Simulation summary

When H2O* + O* → 2 OH* on the Mo(110) surface is calculated with r2SCAN+rVV10//rev-vdW-DF2 (remark: the same calculation in rev-vdW-DF2 missed its lab check; a lower minimum lies just before the saddle), the transition-state energy relative to the separately adsorbed reactants is 0.20 eV. We ran r2SCAN+rVV10//rev-vdW-DF2 on the reaction Ru(Me-amd)2(CO)2* + O* → Ru(Me-amd)(CO)2* + CH3NC(CH3)(O)NCH3* on Ru(10-11) (Me-amd: N,N'-dimethylacetamidinate) (remark: the same calculation in rev-vdW-DF2 missed its lab check; the saddle is only one stage's, and another may be higher; DFT didn't follow the whole path) and found that its transition-state energy relative to the separately adsorbed reactants is 1.80 eV. When acac* + NH3* → Hacac* + NH2* on Ir(111) (Hacac: acetylacetone (enol), acac: acetylacetonate) is calculated with r2SCAN+rVV10//rev-vdW-DF2 (remark: the same calculation in rev-vdW-DF2 missed its lab check), the transition-state energy relative to the separately adsorbed reactants is 1.02 eV. We ran r2SCAN+rVV10//rev-vdW-DF2 on the reaction CH2C(O)CHC(O)CHO* + O* → CH2C(O)CHC(O)CO* + OH* on Cu(111) (remark: the same calculation in rev-vdW-DF2 missed its lab check) and found that its transition-state energy relative to the separately adsorbed reactants is 1.24 eV. When the reaction ScCl3* + AlCl2* → AlCl3* + ScCl2* on Al/Sc-terminated Al3Sc(111) is calculated with RPBE//rev-vdW-DF2 (remark: the barrier may be too low, as DFT didn't follow the whole path; the top lies below the separated reactants or products), the transition-state energy relative to the separately adsorbed reactants is 0.81 eV. We ran r2SCAN+rVV10//rev-vdW-DF2 on the reaction Rh(acac)(CO)2* + O* → Rh(acac)(CO)* + CO2* on Rh(111) (acac: acetylacetonate) (remark: the same calculation in rev-vdW-DF2 missed its lab check; the saddle is only one stage's, and another may be higher; DFT didn't follow the whole path; the slab's lower magnetic state isn't used) and found that its transition-state energy relative to the separately adsorbed reactants is 1.29 eV. We ran optB88-vdW//rev-vdW-DF2 on the reaction SiF* + H* → HF* + Si* on Si-terminated C49-TiSi2(021) (axes a < c < b) (remark: the same calculation in rev-vdW-DF2 missed its lab check) and found that its transition-state energy relative to the separately adsorbed reactants is 2.18 eV. When the reaction Ti(CH3CH(CH2)CH3)Cl3* + H* → TiCl3* + CH3CH(CH3)CH3* on Al-terminated γ-TiAl(110) is calculated with r2SCAN+rVV10//rev-vdW-DF2 (remark: the same calculation in rev-vdW-DF2 missed its lab check; a much lower path may exist; the slab's lower magnetic state isn't used), the transition-state energy relative to the separately adsorbed reactants is 1.37 eV. When the Langmuir–Hinshelwood step MoO(OH)Cl2* + H* → MoOCl2* + H2O* on the Si-terminated (10-11) plane of hexagonal-phase MoSi2 is calculated with RPBE//rev-vdW-DF2, the transition-state energy relative to the separately adsorbed reactants is 1.61 eV.